Computed values

## the gas-phase protolysis Ti(CH3)Cl3 + CH3OH → Ti(CH3O)(CH3)Cl2 + HCl
ωB97X-D3(BJ) results
Ti-O distance (new bond in the first product): 1.73 Å
Ti-O Mayer bond order (new bond in the first product): 1.11
Hirshfeld charge on the Ti in the first product: 0.51 e
H-Cl distance (new bond in the second product): 1.28 Å
H-Cl Mayer bond order (new bond in the second product): 0.99

## intermediate of the Ti(OH)3-OTi(OH)3 + F⁻ reaction (Ti–O cleavage, aqueous, TiO2 cluster model), no further explicit waters, etchant at 1 mol/L, a path on which the metal first binds the new group; at this point: with the bond whole and a new group other than water on the metal
B3LYP-D4/C-PCM results
Ti-O distance (bond to the leaving group): 1.874 Å
Ti-F distance (new bond): 1.850 Å
angle between the new bond and the bond to the leaving group: 109 degrees

## transition state of the gas-phase ligand exchange Ir(acac)(CO)2 + TiCl4 → IrCl(CO)2 + Ti(acac)Cl3, singlet path, step 2 of 2; acac: acetylacetonate
ωB97X-D3(BJ) results
Ti-O distance (bond that the reaction forms): 1.89 Å
Ti-O Mayer bond order (bond that the reaction forms): 1.06

## reactant complex of the gas-phase protolysis Ti(CH3CH(CH3)O)4 + HI → Ti(CH3CH(CH3)O)3I + CH3CH(CH3)OH, singlet
ωB97X-D3(BJ) results
Ti-O distance (bond that the reaction breaks): 1.95 Å
Ti-O Mayer bond order (bond that the reaction breaks): 0.51
H-I distance (bond that the reaction breaks): 2.06 Å
H-I Mayer bond order (bond that the reaction breaks): 0.50
Ti-I distance (bond that the reaction forms): 4.38 Å
Ti-I Mayer bond order (bond that the reaction forms): 0.04

## the first intermediate in the aqueous cleavage of the Ti-O bond of Ti(OH)3-OTi(OH)3 (a cluster model of TiO2) by HF2⁻, 2 further explicit waters, etchant at 1 mol/L, a path on which the metal first binds the new group; at this point: with the bond whole and a new group other than water on the metal
B3LYP-D4/C-PCM results
Ti-O distance (bond to the leaving group): 1.825 Å
Ti-F distance (new bond): 1.850 Å
angle between the new bond and the bond to the leaving group: 96 degrees